Simulation summary

* baddeleyite-type hafnium(IV) oxide, Ta_Hf-Si_Hf associate, charge 0, spin 1/2, about C1 symmetry, nucleus: O with 1 Si at 1.67 Å and 2 Hf at 2.13 to 2.18 Å, 1.67 Å from the atom with the most spin: HSE06 oxygen-17 hyperfine interaction tensor eigenvalue closest to zero -57.7 MHz, ¹⁷O HFC principal value A_ii (second largest in magnitude) -59.1 MHz, ¹⁷O A-tensor eigenvalue of largest magnitude -85.2 MHz, core-polarisation term of the isotropic ¹⁷O HFCC 5.66 MHz
* TaN (P-62m), Re on Ta's site, the lowest of the inequivalent sites, rich limits set by the pure elements or spontaneous vacancies, ignoring other compounds: PBEsol on r²SCAN geometries (remark: not checked against measurements; may not be converged with the cell's size) heat of solution of bulk rhenium at the Ta-rich limit 3.19 eV, heat of solution of bulk rhenium at the N-rich limit 0.50 eV
* gaseous Co(vtms)(CO), name: carbonyl(vinyltrimethylsilane)cobalt: ωB97M-V//ωB97X-D3(BJ) (remark: not checked against measurements) ionization energy (adiabatic) 5.85 eV
* ZrSiO4 (zirconium(IV) silicate) (I41/amd, tetragonal), point defect V_O, net magnetization 1 μB (q = -1), 0 μB (q = -2), metastable geometry for q = -1: HISS (remark: the spin is unsure) mass-weighted structural difference ΔQ = (Σ m_i ΔR_i²)^½ between charge states -1 and -2 2.80 amu^½ Å, largest atomic displacement between the -1 and -2 charge states 0.26 Å
* ZnSe (zinc monoselenide), point defect In_Zn, net charge +1 per defect, number density 1 x 10^20/cm^3, scattering by free charge carriers excluded: PBEsol (partly with r²SCAN force constants) + T-matrix and Boltzmann transport (remark: the same calculation in r2SCAN missed its lab check on dopants that give free carriers; the defect's scattering is probably a little low) reduction in lattice thermal conductivity at room temperature 12 %, additional thermal resistivity at room temperature 7.6 m K/kW
* C_O defect near the interface between amorphous HfO2 and the amorphous InGaZnO4 beneath it, 3.1 Å into the a-InGaZnO4 from interface 1: TASK (remark: one site in one model; one charge is only metastable; the glass itself may hold the carrier; includes a wider rearrangement of the stack; the same calculation in HSE06 missed its lab check) ε(0/-1) − E_VBM, a-InGaZnO4 3.08 eV
* α-cristobalite SiO2(101) with 4.9 F per nm², ligand transfer F* + SiF2Cl2 → Cl* + SiF3Cl, which hands Cl to a top Si atom (originally bonded to 3 O and 1 F), 1.63 nm² cell: ωB97M-V//r²SCAN+rVV10 with a CCSD(T) cluster correction (remark: not checked against measurements) pre-reaction adsorption energy, negative for a bound state -0.35 eV, ΔE (separated reactants → separated products) -0.04 eV, energy of the adsorbed product state with respect to the separated reactants -0.23 eV, energy to desorb the gaseous product 0.19 eV
* the reaction Ir(EtCp)(cod)* + O* → Ir(EtCp)* + cyclo[CH(O)CH2CH2CHCHCH2CH2CH]* on Ir(211), cod: 1,5-cyclooctadiene: RPBE//rev-vdW-DF2 (remark: this method puts whole depositions too far uphill; an adsorbate's ring lies on the surface, and has nearly left its metal) Δ_rE for separately adsorbed species -1.31 eV